Hf$_3$Te$_2$ in I4/mmm, #139, Bi on the Hf site (13-fold site), on 1 of 15 sublattice sites by OFR2 (remark: doubtful: it includes the strain energy of another functional's geometry) => energy of substitution 1.39 eV